Simulation summary

m-hafnium oxide, (Si$_{\mathrm{Hf}}$–Sc$_{\mathrm{Hf}}$) defect complex, charge 0, spin 1/2, about C1 symmetry, nucleus: Hf with 7 O at 2.05 to 2.24 Å, 3.1 Å from the atom with the most spin by DD-PBE0 on HSE06 geometries (remark: a lower, rearranged state exists) → net spin on the atom (in its Voronoi cell) -0.004 electrons